Within LAK on r2SCAN geometries, an O atom (bonded to 3 In; 3.07 Å from the defect) (the higher in coupling of 2 such) at interstitial H (charge -1; as H on metal; nearest metals In at 1.9 Å, In at 2.0 Å, Ga at 3.0 Å, In at 3.1 Å and In at 3.4 Å) in amorphous indium-gallium oxide (3:1 In:Ga) (remark: such values missed their lab check; a learned potential made the glass; usually not the lowest form at this charge; includes a lasting rearrangement of the glass) is found to have an electric quadrupole coupling constant C_Q of the O-17 nucleus of 5.08 MHz. An O atom (bonded to 2 In and 2 Zn; 3.21 Å from the defect) at interstitial H (charge +1; as a hydroxyl; nearest metals Ga at 2.4 Å, In at 2.5 Å, Zn at 2.6 Å, In at 2.6 Å and Zn at 3.0 Å) in a-InGaZnO (In:Ga:Zn = 2:1:1) was studied in r2SCAN (remark: such values missed their lab check; a learned potential made the glass), where its electric quadrupole coupling constant C_Q of the O-17 nucleus equals -1.04 MHz and its quadrupolar asymmetry parameter η$_Q$ equals 0.87. An O atom (bonded to 2 Ga and 1 Zn at 1.86 to 1.96 Å) in amorphous InGaZnO4 (cooled at 270 K/ps) (defect-free, quenched sample 1) was studied in HSE06 on r2SCAN geometries (remark: such values missed their lab check; a learned potential made the glass), where its electric quadrupole coupling constant C_Q of the O-17 nucleus equals 5.58 MHz. Within r2SCAN, an O atom (bonded to 2 Ga and 1 Zn; 3.44 Å from the defect) at an O vacancy (charge 0; the missing O was bonded to 1 In, 1 Ga and 2 Zn; nearest metals Zn at 1.8 Å, Ga at 2.1 Å, In at 2.5 Å, Zn at 2.6 Å and Zn at 2.9 Å) in amorphous In-Ga-Zn oxide (In:Ga:Zn = 1:1:2) (remark: such values missed their lab check; a learned potential made the glass) is found to have an electric quadrupole coupling constant C_Q of the O-17 nucleus of 4.85 MHz and a quadrupolar asymmetry parameter η$_Q$ of 0.29. An O atom (bonded to 1 In and 3 Zn; to 2 In and 2 Zn without the defect; 3.17 Å from the defect) at an O vacancy holding one H (charge -1; as H on metal; the missing O was bonded to 1 In and 3 Zn; nearest metals Zn at 2.0 Å, Zn at 2.1 Å, Zn at 2.4 Å, In at 2.5 Å and Zn at 3.1 Å) in amorphous In-Zn oxide (In:Zn = 1:3) was studied in HSE06 on r2SCAN geometries (remark: such values missed their lab check; a learned potential made the glass; it may ionize in a larger cell; metals trap two of the electrons, and in HSE06 such forms are almost never as stable as charge +1; includes a lasting rearrangement of the glass), where its electric quadrupole coupling constant C_Q of the O-17 nucleus equals 2.51 MHz. An O atom (bonded to 1 In, 2 Ga and 1 Zn; to 2 Ga and 1 Zn without the defect; 2.44 Å from the defect) at an O vacancy (charge +2; the missing O was bonded to 1 In, 1 Ga and 1 Zn; nearest metals In at 2.2 Å, Ga at 2.5 Å, Zn at 2.7 Å, Zn at 3.0 Å and Ga at 3.8 Å) in amorphous In-Ga-Zn oxide (In:Ga:Zn = 1:3:2) was studied in r2SCAN (remark: such values missed their lab check; a learned potential made the glass; includes a lasting rearrangement of the glass), where its electric quadrupole coupling constant C_Q of the O-17 nucleus equals -4.66 MHz and its quadrupolar asymmetry parameter η$_Q$ equals 0.07. An O atom (bonded to 3 In; 3.34 Å from the defect) at an O vacancy (charge +2; the missing O was bonded to 3 In; nearest metals In at 2.2 Å, In at 2.6 Å, In at 2.7 Å, In at 3.4 Å and In at 3.7 Å) in In$_2$O$_3$ with an amorphous structure was studied in LAK on r2SCAN geometries (remark: such values missed their lab check; a learned potential made the glass; includes a lasting rearrangement of the glass), where its electric quadrupole coupling constant C_Q of the O-17 nucleus equals 4.12 MHz. An O atom (bonded to 3 In; 2.89 Å from the defect) at interstitial H (charge -1; as H on metal; nearest metals In at 1.8 Å, Ga at 1.9 Å, Zn at 3.3 Å, In at 3.4 Å and In at 3.4 Å) in a-InGaZnO (In:Ga:Zn = 2:2:1) was studied in HSE06 on r2SCAN geometries (remark: such values missed their lab check; a learned potential made the glass; usually not the lowest form at this charge; includes a lasting rearrangement of the glass), where its electric quadrupole coupling constant C_Q of the O-17 nucleus equals 4.11 MHz. Within r2SCAN, an O atom (bonded to 2 In and 1 Zn; 3.60 Å from the defect) at an O vacancy holding one H (charge +1; as H on metal; the missing O was bonded to 2 In and 2 Zn; nearest metals In at 2.1 Å, In at 2.3 Å, Zn at 2.5 Å, Zn at 3.1 Å and In at 3.7 Å) in a-InGaZnO (In:Ga:Zn = 2:1:2) (remark: such values missed their lab check; a learned potential made the glass; the sign means little, as η is near 1) is found to have an electric quadrupole coupling constant C_Q of the O-17 nucleus of 4.09 MHz and a quadrupolar asymmetry parameter η$_Q$ of 0.90. Within r2SCAN, an O atom (bonded to 1 In and 3 Ga at 1.90 to 2.26 Å) in amorphous indium-gallium oxide (1:1 In:Ga) (defect-free, quenched sample 1) (remark: such values missed their lab check; a learned potential made the glass) is found to have an electric quadrupole coupling constant C_Q of the O-17 nucleus of -3.55 MHz and a quadrupolar asymmetry parameter η$_Q$ of 0.59.